Simulation summary

Calculations on a (11-20) slab of In3TeSeS (space group P3m1, trigonal) (t_film = 6.2 Å) with PBEsol yield an electronic density of states near the Fermi level (within about 0.2 eV) of 0.192 states/eV per atom.
Calculations on a (111)-oriented L12-ordered Fe$_{3}$Pt surface (4.2 Å slab) with WC yield an electronic density of states near the Fermi level (within about 0.2 eV) of 1.263 states/eV per atom, a spin polarization near the Fermi level of -61.38 % and a maximum site-projected spin moment of 2.802 μB.